DFT results

## MnCoAl₂ (112) surface [#139], slab: large
RPBE results
RPBE ΔE_ads(*O): -1.14 eV

## Y₇WSi₈O₂₈ [#1]
r2SCAN0 results
formation energy from the elements: -3.4 eV per atom

## ordered Hg₀.₂₅Zn₀.₇₅Se [#215]
r2SCAN results
formation energy from the elements: -0.7 eV per atom

## Pd₄CuIn [#12]
r2SCAN results
formation energy from the elements: -0.3 eV per atom